Calculated properties

r2SCAN gives the monoclinic Ag1 Cu1 Ni1 Sn1(010) surface (space group P2₁/m) (t_film = 6.5 Å) (remark: doubtful) a near-Fermi-level density of states (DOS, window half-width ≈ 0.2 eV) of 0.446 states/eV per atom.